{"compound": "(001) Hf3CoGa3 surface", "space_group": "C2/m", "system": "12.4 Å film", "method": "GGA-PBEsol", "surface energy γ [J/m²]": 2.17}
{"compound": "(001) rock-salt chromium nitride surface", "space_group": "Fm-3m", "system": "4.1 Å film", "method": "GGA-PBEsol", "remark": "not the ground state", "spin polarization near the Fermi level [%]": 28.86, "magnetocrystalline anisotropy per atom (positive favours an easy axis over an easy plane) [meV atom⁻¹]": 0.027, "magnetocrystalline anisotropy energy per unit film area (positive for an easy axis) [mJ/m²]": 0.209, "local orbital moment on the most magnetic species [μB]": -0.023}
{"compound": "(100) Y3InS surface", "space_group": "Cmcm", "system": "5.8 Å film", "method": "HISS", "remark": "doubtful: it includes the strain energy of another functional's geometry", "surface energy γ [J/m²]": 1.22}
{"compound": "(110) ordered NiGa0.8Al0.2 surface", "space_group": "P4/mmm", "system": "8.2 Å film", "method": "GGA-PBEsol", "WF [eV]": 4.83}
{"compound": "Cs2RbI3", "space_group": "Immm", "system": "(100) surface, 8.0 Å film", "method": "HSE", "valence band maximum below the vacuum level [eV]": 5.64}
{"compound": "CrFe5Ni6", "space_group": "C2/m", "method": "GGA-PBEsol", "remark": "doubtful", "longitudinal wave speed c_L in a polycrystal [km/s]": 6.335, "transverse sound velocity v_t of the polycrystalline aggregate [km/s]": 3.502, "θ_D from the mean sound velocity [K]": 526.5}
{"compound": "TaWMo2N4", "space_group": "C2", "system": "neutral tungsten-on-molybdenum antisite defect (site 1 of 2), 24-atom cell, from the pure elements", "method": "MS1", "remark": "doubtful: it includes the strain energy of another functional's geometry", "energy of formation [eV]": 0.55}
{"compound": "IrRhCoNi", "space_group": "R3m", "system": "(11-20) surface, 5.3 Å film", "method": "r²SCAN", "D(E) averaged from about 0.2 eV below to about 0.2 eV above E_F [states/eV per atom]": 1.170, "spin polarization near the Fermi level [%]": -28.12, "largest local magnetic moment (spin contribution) [μB]": 2.217}
{"compound": "Ru4Ir", "space_group": "R-3m", "system": "neutral iridium vacancy, 35-atom cell, Ru-rich", "method": "GGA-PBEsol", "energy of formation [eV]": 2.97}
{"compound": "NaInSi2O6 pyroxene", "system": "aluminum-for-silicon substitution, 1 in 8", "method": "GGA-PBEsol", "total magnetization of the cell [μB]": 0.995, "largest local magnetic moment (spin contribution) [μB]": 0.323}
{"compound": "Hf2TiN3", "space_group": "P2_1/m", "method": "r²SCAN", "V/N [Å³/atom]": 11.0}
{"compound": "In2Al6SnSb7", "space_group": "C2", "system": "close pair", "method": "HSE", "remark": "doubtful: it includes the strain energy of another functional's geometry", "energy change ΔE on forming the pair from isolated defects [eV]": -0.062}
{"compound": "GaAl2BAs4", "space_group": "R3m", "system": "neutral As-on-Al antisite (site 2 of 2), 32-atom cell, from the pure elements", "method": "PBEsol+D3", "remark": "doubtful: it includes the strain energy of another functional's geometry", "energy of formation [eV]": 2.04}
{"compound": "(11-20) Zn5SSe3Te surface", "space_group": "R3m", "system": "6.0 Å film", "method": "PBEsol+D3(BJ)", "conduction band minimum below the vacuum level [eV]": 3.55}
{"compound": "VPd2", "space_group": "C2/m", "method": "HSE", "D(E) averaged from about 0.4 eV below to about 0.4 eV above E_F [states/eV per atom]": 0.634}
{"compound": "CoZnSb", "space_group": "F-43m", "system": "Pb substituting for Sb, 1 in 8", "method": "HSE", "remark": "doubtful: it includes the strain energy of another functional's geometry", "energy of substitution [eV]": 1.17}